Compound	Space group	Theory	E_form [eV per atom]
cubic La₃MgO	Pm3̄m	DFT-r2SCAN	-1.31